Computed values

monoclinic ZnCdMg6O8 in C2/m, N substituting for O (site 3 of 4), doped with 12.5% nitrogen by HSE06 (remark: doubtful: the cell isn't fully relaxed) => calculated widest gap near the Fermi level 2.608 eV, calculated gap between filled and empty levels 0.000 eV, net spin moment of the cell 0.500 μB, largest spin moment on one atom 0.311 μB